First-principles data

compound & symmetry & system & method & remark & ballistic electrical conductance per unit width with a rigid -0.2 eV shift of the Fermi level [G₀/nm] & ballistic electrical conductance per unit width with a rigid -0.1 eV shift of the Fermi level [G₀/nm] & ballistic electrical conductance per unit width with a rigid +0.1 eV shift of the Fermi level [G₀/nm] & ballistic electrical conductance per unit width with a rigid +0.2 eV shift of the Fermi level [G₀/nm] \\
\hline
Al & Fm-3m & free-standing 0.42 nm thick (110) film, 3 atomic layers, 300 K, current along [001] & PBEsol on rescaled r2SCAN geometries & not checked against measurements & 6.71 & 6.71 & 6.80 & 7.10 \\